{"formula": "SiO2 (amorphous)", "case": "reaction Si-O + NH3 → Si-NH2 + H-O of one molecule with one Si-O bond, at the bond with the lowest transition state found", "xc": "PBE0-D3(BJ) on r2SCAN+rVV10 geometries", "remark": "barely checked against measurements; a learned potential made the glass; probably about 0.2 eV too low, to judge by coupled cluster on molecules", "activation barrier (from the molecule's lowest state beside the bond) [eV]": 0.54}
{"formula": "otherwise H-covered Si(001) with a (2×1) reconstruction", "case": "reaction GeH3CH3(g) → GeH2CH3* + H* (dissociative adsorption) at the two atoms of one dimer (bare Si and bare Si), 2.36 nm² cell", "xc": "HSE06-D3(BJ)//r2SCAN+rVV10", "remark": "r2SCAN+rVV10 missed its lab check on barriers", "activation barrier (from the adsorbed state) [eV]": 0.28, "transition-state energy (relative to the separated reactants) [eV]": -0.35, "reverse barrier [eV]": 2.33}